With GFN1-xTB (tight binding), we obtain for rhombohedral ordered In0.4Ga0.6N (space group R3m, #160) (under biaxial strain of -2.4% in the (0001) plane) an E_strained − E_unstrained of 9.156 meV per atom and a mean biaxial stress (tension positive) of -4.394 GPa. With PET-MAD-S 1.6+D3(BJ) (machine-learned potential), we obtain for hexagonal ordered W0.75Mo0.25S2 (space group P-6m2, #187) ((0001) in-plane biaxial strain of -4.5%, no out-of-plane cell relaxation) an E_strained − E_unstrained of 74.19 meV per atom and a mean biaxial stress (tension positive) of -15.58 GPa. Calculations on wurtzite indium mononitride (under biaxial strain of +1% in the (0001) plane) with PBEsol yield an E_strained − E_unstrained of 2.104 meV per atom and a mean biaxial stress (tension positive) of 2.438 GPa. With MACE-MPA-0 (machine-learned potential), we obtain for rhombohedral Zn2HfSnO6 (space group R3, #146) (under biaxial strain of +0.8% in the (11-20) plane) an E_strained − E_unstrained of 1.149 meV per atom and a mean biaxial stress (tension positive) of 1.953 GPa. Calculations on a sheet of SbP (+4.5% biaxial strain in its plane) with PET-OMat-S (machine-learned potential) yield an E_strained − E_unstrained of 27.75 meV per atom and an average in-plane stress (tensile positive) of 1.811 N/m. Calculations on orthorhombic Mg2Cu (space group Fddd, #70) (+2% strain along [010], no Poisson relaxation) with EAM (force field) (remark: doubtful: it relaxed to a cell whose proportions differ from the given one's by over 8%) yield an E_strained − E_unstrained of 1.729 meV per atom and a σ (uniaxial, tension positive) of 1.374 GPa. Calculations on tetragonal HfZrNbN3 (space group I4mm, #107) (under biaxial strain of +1.6% in the (001) plane) with SevenNet-l3i5 (machine-learned potential) yield an E_strained − E_unstrained of 9.246 meV per atom and a mean biaxial stress (tension positive) of 7.709 GPa. With PET-OMat-S (machine-learned potential), we obtain for orthorhombic NdGeSi (space group Imma, #74) (under biaxial strain of -3% in the (001) plane) (remark: doubtful: it relaxed to a cell whose proportions differ from the given one's by over 8%) an E_strained − E_unstrained of 11.79 meV per atom and a mean biaxial stress (tension positive) of -3.207 GPa. Calculations on tetragonal SnCSi6 (space group P-42m, #111) (uniaxial strain ε = +1.5% along [001]) with PBE yield an E_strained − E_unstrained of 1.413 meV per atom and a σ (uniaxial, tension positive) of 1.608 GPa. Calculations on trigonal ordered In0.25Al0.75P (space group P3m1, #156) (under biaxial strain of +3% in the (11-20) plane) with GFN1-xTB (tight binding) yield an E_strained − E_unstrained of 16.57 meV per atom and a mean biaxial stress (tension positive) of 3.820 GPa. Calculations on CdZnSSe (space group Pmm2) (+0.8% biaxial strain in the (001) plane) with SevenNet-0 (machine-learned potential) yield an E_strained − E_unstrained of 0.488 meV per atom and a mean biaxial stress (tension positive) of 0.391 GPa. Calculations on tetragonal copper zinc tin selenide (Cu2ZnSnSe4) (space group I-42m, #121) (under biaxial strain of +3% in the (001) plane) with PBE yield an E_strained − E_unstrained of 7.999 meV per atom. Calculations on tetragonal iron diantimonide (FeSb2) (space group I4/mcm, #140) (uniaxial strain ε = -0.5% along [001]) with MACE-MPA-0 (machine-learned potential) yield an E_strained − E_unstrained of 0.162 meV per atom and a σ (uniaxial, tension positive) of -0.505 GPa. With PBE+D3(BJ), we obtain for monoclinic titanium(IV) bromide (TiBr4) (space group C2/c, #15) ((001) in-plane biaxial strain of +2.4%, no out-of-plane cell relaxation) an E_strained − E_unstrained of 1.738 meV per atom and a mean biaxial stress (tension positive) of 0.482 GPa. Calculations on orthorhombic ordered Ge0.625Si0.375 (space group Pmm2, #25) (+1.5% strain along [100], no Poisson relaxation) with r²SCAN yield an E_strained − E_unstrained of 2.401 meV per atom and a σ (uniaxial, tension positive) of 2.535 GPa. Calculations on hexagonal SnMoS4 (space group P-6m2, #187) (uniaxial strain ε = +4.5% along [0001]) with PET-OMat-S+D3(BJ) (machine-learned potential) yield an E_strained − E_unstrained of 5.011 meV per atom and a σ (uniaxial, tension positive) of 1.523 GPa.